DFT results

wurtzite CdSe, space group P6₃mc (No. 186), doped with Al at 1.39% of the Cd sites (2.4×10^20 cm^-3), ordered neutral dopants, r2SCAN+rVV10 lattice parameters of the pristine host, spin-orbit coupling neglected
functional: LAK on r2SCAN geometries
remark: not checked against measurements
Fermi level above the conduction band edge: 0.735 eV

cubic ZnS (F-43m) containing 8.0×10²⁰ cm⁻³ substitutional Cl on S sites (3.12% site fraction), periodically repeated neutral dopants, lattice constants fixed at the undoped r2SCAN values, no SOC
functional: HSE06 on r2SCAN geometries
remark: not checked against measurements; the sampled k-points may miss some valleys
Fermi level above the conduction band edge (undoped host with as many electrons in jellium): 1.058 eV

InSb (F-43m) at a substitutional Si doping level of 9.0×10²⁰ cm⁻³ (In-site dopant fraction x = 6.25%), ordered neutral dopants, r2SCAN+rVV10 lattice parameters of the pristine host, spin-orbit coupling neglected
functional: LAK on r2SCAN geometries
remark: not checked against measurements; the Fermi level is uncertain; the sampled k-points may miss some valleys
Fermi level above the conduction band edge: 1.003 eV

wurtzite CdSe (P63mc) with Ga on 6.25% of the Cd sites (1.1×10²¹ cm⁻³), periodic array of neutral dopants, at the undoped r2SCAN+rVV10 lattice, no spin-orbit coupling
functional: HSE06 on r2SCAN geometries
remark: not checked against measurements
Fermi level above the conduction band edge (undoped host with as many electrons in rigid bands): 1.535 eV
density of states at the Fermi level (undoped host with as many electrons in rigid bands): 2e+21 per eV per cm³

2H-MoS2 (P63/mmc) with Cl on 6.25% of the S sites (2.3×10²¹ cm⁻³), bulk layered crystal, periodic array of neutral dopants, at the undoped r2SCAN+rVV10 lattice, site symmetry 3m, no spin-orbit coupling
functional: HSE06 on r2SCAN+rVV10 geometries
remark: not checked against measurements; another form is close in energy, and other methods may prefer it
Fermi level above the conduction band edge (undoped host with as many electrons in rigid bands): 0.186 eV
density of states at the Fermi level (undoped host with as many electrons in rigid bands): 1.8e+22 per eV per cm³

α-Ga2O3 (R-3c) with Ge/(Ge+Ga) = 3.12% (1.3×10²¹ cm⁻³), periodically repeated neutral dopants, lattice constants fixed at the undoped r2SCAN values, no SOC
functional: HSE06 on r2SCAN geometries
remark: not checked against measurements
Fermi level above the conduction band edge: 1.321 eV

Ia-3 phase of In2O3 with antimony incorporated at 3.12% of its indium sites (9.5×10²⁰ dopants per cm³), uncharged dopants in a regular array, each next to 6 oxygen atoms, r2SCAN lattice as before doping, point symmetry -3 at the dopant, SOC ignored
functional: TASK on r2SCAN geometries
remark: not checked against measurements; another form is close in energy, and other methods may prefer it
Fermi level above the conduction band edge (undoped host with as many electrons in jellium): 1.612 eV

cubic BN (F-43m) with a 6.25% Si fraction on the B sublattice (5.3×10²¹ cm⁻³), periodically repeated neutral dopants, lattice constants fixed at the undoped r2SCAN values, no SOC
functional: r2SCAN
remark: not checked against measurements
Fermi level above the conduction band edge (undoped host with as many electrons in jellium): 1.132 eV

InN (P63mc) with Si on 6.25% of the In sites (2.0×10²¹ cm⁻³), periodic array of neutral dopants, at the undoped r2SCAN lattice, no spin-orbit coupling
functional: HSE06 on r2SCAN geometries
remark: not checked against measurements
Fermi level above the conduction band edge (undoped host with as many electrons in rigid bands): 2.099 eV
density of states at the Fermi level (undoped host with as many electrons in rigid bands): 2.7e+21 per eV per cm³

AlAs (F-43m) with Se on 1.56% of the As sites (3.4×10²⁰ cm⁻³), periodic array of neutral dopants, at the undoped r2SCAN lattice, no spin-orbit coupling
functional: TASK on r2SCAN geometries
remark: not checked against measurements
Fermi level above the conduction band edge (undoped host with as many electrons in jellium): 0.233 eV

Zn2SnO4 (P4122) with 12.5% W substitution for Sn (1.5×10²¹ cm⁻³), periodically repeated neutral dopants, lattice constants fixed at the undoped r2SCAN values, no SOC
functional: r2SCAN
remark: not checked against measurements; dopant states pin the Fermi level, so the carrier count is an estimate
Fermi level above the conduction band edge: 0.563 eV

F-43m BAs with [S_As] = 2.3×10²¹ cm⁻³ (6.25% of As sites), periodically repeated neutral dopants, lattice constants fixed at the undoped r2SCAN values, no SOC
functional: TASK on r2SCAN geometries
remark: not checked against measurements
Fermi level above the conduction band edge (undoped host with as many electrons in jellium): 0.468 eV

F-43m BAs with [Te_As] = 2.3×10²¹ cm⁻³ (6.25% of As sites), periodically repeated neutral dopants, lattice constants fixed at the undoped r2SCAN values, no SOC
functional: TASK on r2SCAN geometries
remark: not checked against measurements
Fermi level above the conduction band edge (undoped host with as many electrons in jellium): 0.468 eV

Br-doped wurtzite CdSe (P6₃mc) with 6.25% of the Se sites replaced by Br (1.1×10²¹ cm⁻³), ordered neutral dopants, r2SCAN+rVV10 lattice parameters of the pristine host, spin-orbit coupling neglected
functional: HSE06 on r2SCAN geometries
remark: not checked against measurements
Fermi level above the conduction band edge (undoped host with as many electrons in rigid bands): 1.535 eV
density of states at the Fermi level (undoped host with as many electrons in rigid bands): 2e+21 per eV per cm³

R3m InGaZnO4 with 6.25% of the O atoms replaced by Br (3.1×10²¹ cm⁻³), Ga, Zn in separate layers, ordered array of neutral dopants, site adjacent to 1 Ga and 3 Zn atoms, undoped-host r2SCAN cell, site point group 3m, SOC off
functional: TASK on r2SCAN geometries
remark: not checked against measurements; the structure may be peculiar to so small a cell; the Fermi level is uncertain
Fermi level above the conduction band edge: 1.613 eV

S-substituted InN (P63mc, N-site dopant fraction 2.78%, dopant density 8.9×10²⁰ cm⁻³), periodically repeated neutral dopants, lattice constants fixed at the undoped r2SCAN values, no SOC
functional: HSE06 on r2SCAN geometries
remark: not checked against measurements
Fermi level above the conduction band edge (undoped host with as many electrons in rigid bands): 1.563 eV
density of states at the Fermi level (undoped host with as many electrons in rigid bands): 1.5e+21 per eV per cm³